rhombohedral O8 Pt4 Zn1 (R-3m), using the Ni4ZnO8 cell parameters by PBEsol → electronic DOS in a window of about ±0.4 eV centered on the Fermi energy 0.477 states/eV per atom
trigonal Al3 B3 N3 P2 Sb1 (P31m) by HSE06 → onset energy of strong light absorption (abs. coeff. 10/μm) 3.344 eV, reflectance R at λ = 589 nm 22.81 %, n(589 nm) 2.827, k (589 nm) 0.049, n(193 nm) 2.506, k (193 nm) 1.638
tetragonal C1 Te2 (P4_12_12), at 2 GPa by HSE06 (remark: doubtful: it includes the strain energy of another functional's geometry) → relative enthalpy ΔH vs. the P42/mnm polymorph -280.1 meV/atom
tetragonal Co2 Fe1 Sn1 (P4/mmm), +0.8% equibiaxial strain in (001) by MACE-MPA-0 (machine-learned potential) → V/N 13.4 Å³ per atom
orthorhombic O1 Sn1 (Pca2_1) by rev-vdW-DF2 → orientationally averaged effective hole mass (harmonic average) 1.092 m₀, 50th-percentile optical transition energy 4.208 eV
tetragonal Ta1 V7 (I4/mmm), at 8 GPa by r2SCAN → calculated E_g 0.00 eV
monoclinic Au1 Br2 Cl1 Cs2 Rb2 (P2/m) by r2SCAN → V/N 44.1 Å³ per atom
tetragonal As1 Ba1 Ru1 (P4/nmm) by rVV10 → calculated E_g 0.00 eV
Sc4Ni6SnGe3 (Pm) by r2SCAN → calculated E_g 0.00 eV
trigonal Hg2 Se1 Te2 Zn1 (P3m1), at 6 GPa by HSE06 → calculated E_g 0.29 eV
FePt6Ni (P4/mmm), +1% biaxial strain in the (001) plane by PBEsol (remark: doubtful) → electron spin polarization in an energy window around E_F -24.31 %
MgZn3Se2Te2 (Cmmm) by optB88-vdW → electronic DOS in a window of about ±0.2 eV centered on the Fermi energy 0.314 states/eV per atom